With one-shot HSE06 on r2SCAN+rVV10 orbitals and geometries, we obtain for a free-standing (100) slab of tetragonal (P42/nmc) HfO₂ with 8 cation layers (hkl in the 3.6 × 3.6 × 5.2 Å cell setting, O → 2 Cl substitution at a coverage of 1 per 37 Å² on each surface) (remark: not checked against measurements; it may have no barrier to the lower form; rough, as the bare film leaves this phase; only metastable) an E_sub per substitution of 2 Cl for one O on the pristine slab, using HCl and producing H₂O (negative when energetically favoured) of -1.656 eV. Calculations on a free-standing (001) film of 6 cation layers cut from polar orthorhombic (Pca21) ZrO2 (polar axis c, at +3% biaxial strain, with 1 × (OH⁻ added on the positive face and H⁺ added on the negative face) per 28 Å² cell) with one-shot HSE06 on r2SCAN+rVV10 orbitals and geometries (remark: not checked against measurements; includes the effect of the field from its faces' net charge; rough, as the bare film leaves this phase) yield an E(products) − E(reactants) per pair of charges put on the faces when the bare slab takes up H₂O of 0.006 eV. With one-shot HSE06 on r2SCAN+rVV10 orbitals and geometries, we obtain for a free-standing (100) slab of tetragonal (P42/nmc) Hf₀.₅Zr₀.₅O₂ with 8 cation layers (1 NH-for-O substitution(s) per 37 Å² surface cell on each side, layer-by-layer Hf/Zr ordering, indices of the 3.6 × 3.6 × 5.2 Å bulk cell) (remark: not checked against measurements; the film left that phase as it relaxed, and what it became depends on the search; rough, as the bare film leaves this phase) a ΔE_rxn of the bare slab with NH₃, evolving H₂O, per O exchanged for NH (negative if exothermic) of 1.147 eV.